First-principles data

Sb₂S₃ (space group P-1, #2), hole carriers / r2SCAN with spin–orbit coupling / thermoelectric power at room temperature and a carrier density of 1e+18 cm⁻³: 573 uV/K / thermoelectric power at room temperature and a carrier density of 1e+19 cm⁻³: 375 uV/K / thermoelectric power at room temperature and a carrier density of 1e+20 cm⁻³: 185 uV/K / thermoelectric power at room temperature and a carrier density of 1e+21 cm⁻³: 45 uV/K
Y3Cu3Sb4 (space group I-43d), electrons / r2SCAN with spin–orbit coupling (remark: The undoped crystal's own electrons and holes change the coefficient by 10 μV/K or more up to 10¹⁹ per cm³ at 600 K and up to 10¹⁹ at 900 K, and the second set's often at heavier doping and lower temperature too. Those values hang on the gap, and on giving electrons and holes the same relaxation time. r2SCAN usually makes a gap too narrow. HSE06 gives these bands a gap of 0.51 eV) / maximum power factor divided by relaxation time at 600 K with a Seebeck coefficient magnitude of at least 100 μV/K: 10 ×10¹⁰ W/(m K² s) / maximum power factor divided by relaxation time at 900 K with a Seebeck coefficient magnitude of at least 100 μV/K: 19 ×10¹⁰ W/(m K² s)
Li₄Ba₃As₄ (space group Immm, #71) / r2SCAN meta-GGA / volume: 24.4 A^3/atom
NiO₂ (space group P6₃mc, #186) / r2SCAN meta-GGA / refractive index for light polarized perpendicular to the c axis: 3.646 / n (E ∥ c): 2.091
Co₄MnS₈ (space group C2/m, #12) / r2SCAN meta-GGA / single-axis rms displacement u_rms (Co, 0 K): 0.040 Å / single-axis rms displacement u_rms (Mn, 0 K): 0.044 Å / single-axis rms displacement u_rms (S, 0 K): 0.048 Å
Ho3Rh9Sn3Si2 (space group P-62m) / r2SCAN meta-GGA / plasma frequency ωp: 2.4 eV / rms electron speed at EF: 0.45 ×10⁶ m/s / electron–phonon coupling-weighted log-average phonon energy ħω_log: 11 meV / Allen–Dynes root-mean-square phonon frequency ω2: 16 meV / λ⟨(ħω)²⟩: 51 meV² / median phonon energy weighted by α²F(ω)/ω: 9.9 meV
CoSc₂IrO₈ (space group Cmmm, #65), 300 K / r2SCAN+U / a-axis lattice thermal conductivity of a single 100 nm grain: 6.7 W/(m·K) / phonon thermal conductivity in the b direction inside one 100 nm grain: 6.1 W/(m·K) / c-axis lattice thermal conductivity of a single 100 nm grain: 6.7 W/(m·K)
C2H10Li2N2O8S2 (space group C2/c) / r2SCAN+rVV10 / constant-volume specific heat (Cv, 298 K): 1.05 J/(g K)
AgNO₃ (space group R3c, #161) / r2SCAN meta-GGA (remark: signs depend on the cell's orientation) / piezoelectric charge coefficient d15: 35.5 pC/N / piezoelectric charge coefficient d22: -1.4 pC/N / piezoelectric charge coefficient d31: 1.0 pC/N / piezoelectric charge coefficient d33: -24.7 pC/N
BaTaF₇ (space group P2₁/m, #11), conduction-band electrons / HSE06 with spin–orbit coupling (remark: The electrons are so heavy that they may hop rather than move in bands, which the calculation assumes) / thermoelectric power at 900 K and a carrier density of 1e+18 cm⁻³: -841 uV/K / thermoelectric power at 900 K and a carrier density of 1e+19 cm⁻³: -643 uV/K / thermoelectric power at 900 K and a carrier density of 1e+20 cm⁻³: -444 uV/K / thermoelectric power at 900 K and a carrier density of 1e+21 cm⁻³: -244 uV/K
Y(CN2)F (space group P21/m), holes / r2SCAN with spin–orbit coupling / thermoelectric power at 900 K and a carrier density of 1e+18 cm⁻³: 754 uV/K / thermoelectric power at 900 K and a carrier density of 1e+19 cm⁻³: 556 uV/K / thermoelectric power at 900 K and a carrier density of 1e+20 cm⁻³: 360 uV/K / thermoelectric power at 900 K and a carrier density of 1e+21 cm⁻³: 183 uV/K
PrAgPb (space group P6₃mc, #186), hole carriers / HSE06 hybrid DFT / thermoelectric power at 900 K and a carrier density of 1e+18 cm⁻³: -28 uV/K / thermoelectric power at 900 K and a carrier density of 1e+19 cm⁻³: -28 uV/K / thermoelectric power at 900 K and a carrier density of 1e+20 cm⁻³: -22 uV/K / thermoelectric power at 900 K and a carrier density of 1e+21 cm⁻³: 30 uV/K
V₅S₈ (space group C2/m, #12), 300 K / r2SCAN meta-GGA / third-order force as a percentage of the second-order force for classical thermal displacements: 17 / 4ph percentage of the scattering rate of heat-carrying modes: 9 / percentage of κ_lat carried by phonon coherences: 3
B20 RuSi / HSE06 hybrid DFT / electronic part of the relative permittivity (εel): 19.8 / refractive index: 4.46 / optical anisotropy Δn: 0.000 / reflectance in the transparent region below the gap: 0.401 / electronic polarizability: 5.36 Å³ per formula unit
TbBS3 (space group Pna21) / r2SCAN meta-GGA (remark: signs depend on the cell's orientation) / Pockels tensor component r42: -3.18 pm/V / Pockels tensor component r23: -2.89 pm/V / Pockels tensor component r33: 1.76 pm/V / Pockels tensor component r13: 0.19 pm/V / Pockels tensor component r51: 0.03 pm/V
MgP₄ (space group P2₁/c, #14) / r2SCAN meta-GGA / maximum phonon frequency: 494 cm-1 / mean phonon frequency: 286 cm-1 / Debye temperature from the mean phonon frequency: 548 K / widest phononic band gap: 33 cm-1 / zero-point vibrational energy (ZPVE): 53.2 meV per atom / constant-volume specific heat (Cv, 298 K): 0.705 J/(g K)